{"compound": "C2H6Br5SeTa", "space_group": "No. 36", "system": "(100) in-plane biaxial strain of -0.8%", "method": "HSE06+D3(BJ)", "theoretical band-gap energy [eV]": 2.9}
{"compound": "ordered In0.5Ga0.5As", "space_group": "No. 156", "system": "+2.4% (10-10) biaxial strain, out-of-plane dimension fixed", "method": "PBEsol+D3", "theoretical band-gap energy [eV]": 0.0, "experimental value": "unstrained In0.5Ga0.5As (alloy, F-43m): band gap = 0.75 eV"}
{"compound": "Cr2AgS4", "space_group": "No. 227", "system": "moments at tetrahedral angles", "method": "HSE06 hybrid DFT", "theoretical band-gap energy [eV]": 0.0}
{"compound": "YCu2BiO2Se2", "space_group": "No. 35", "method": "vdW-DF-cx", "theoretical band-gap energy [eV]": 1.0}